DFT results

NpCu2O4 [No. 12]
functional: HSE06
calculated bandgap E_g for a single spin orientation: 4.06 eV